{"compound": "Ga2InAgLa", "space_group": "I-4m2", "method": "r²SCAN", "E_f [eV atom⁻¹]": -0.56}
{"compound": "SrAu5Si2", "space_group": "Immm", "method": "r²SCAN", "real dielectric function ε1(633 nm)": -5.7, "ε2 at 633 nm": 18}
{"compound": "BiBa6Te2At3", "space_group": "C2/m", "method": "r2SCAN+rVV10", "E_f [eV atom⁻¹]": -1.68}
{"compound": "Na3PbIn3O8", "space_group": "R-3m", "method": "r2SCAN shifted to the HSE06 gap", "n(0)": 1.90, "optical permittivity ε_opt": 3.62, "refractive index at 589 nm": 1.96, "double refraction at long wavelengths": 0.104, "double refraction for 589 nm light": 0.111, "Vd": 22}